Simulation summary

compound; method; remark; inverse interface capacitance (electronic and ionic response) [m²/F]; relaxed-ion interfacial contribution to the equivalent oxide thickness [Å]
IrO2(100) covered by trigonal Si3N4(10-10), which rearranged; r2SCAN+rVV10; "carriers leaked into the film; an idealized interface; this method failed its lab check"; 0.2; 0.1
Fm-3m MgO(100) on Fm-3m Ir(100); r2SCAN+rVV10; "an idealized interface; this method failed its lab check"; -1.4; -0.5
Fe(100) covered by PbZrO3(001) (distorted by relaxation); r2SCAN+rVV10; "it rests on a soft mode; an idealized interface; this method failed its lab check"; -0.6; -0.2
R-3m YOF(0001) on P63/mmc Co(0001); r2SCAN+rVV10; "an idealized interface; this method failed its lab check"; -0.6; -0.2
TaC(100) covered by hexagonal BN(0001); r2SCAN+rVV10; "an idealized interface; this method failed its lab check"; 0.7; 0.2
WC(10-10) covered by LaYO3(100); r2SCAN+rVV10; "an idealized interface; this method failed its lab check"; 0.8; 0.3
Fe(100) covered by MgAl2O4(100); r2SCAN+rVV10; "an idealized interface; this method failed its lab check"; 0.1; 0.0
monolayer MoS2 covered by cubic ZrO2(111); r2SCAN+rVV10; "it rests on a soft mode; an idealized interface; this method failed its lab check"; 9.3; 3.2
R-3c Al2O3(01-12) on P42/mnm MoO2(001); r2SCAN+rVV10; "an idealized interface; this method failed its lab check"; 1.5; 0.5
CoSi2(110) covered by rhombohedral LaAlO3(11-20) (distorted by relaxation); r2SCAN+rVV10; "an idealized interface; this method failed its lab check"; -0.9; -0.3
TiAl(110) covered by cubic C(100), which rearranged; r2SCAN+rVV10; "an idealized interface; this method failed its lab check"; -2.2; -0.7
Ru(0001) covered by La2SiO5(010); r2SCAN+rVV10; "an idealized interface; this method failed its lab check"; 0.0; 0.0